a Si dangling bond (backed by three C) with B in place of the Si near the interface of Al2O3 on 4H-SiC(0001), 0.9 Å into the 4H-SiC from interface 1, the Si face, (0001), of 4H-SiC against Al2O3; HSE06 hybrid DFT (remark: one site in one model; not checked against measurements); passivation reaction energy (negative if exothermic) exchanging atoms with α-rhombohedral B and Si (Fermi level at mid-gap of 4H-SiC): -0.33 eV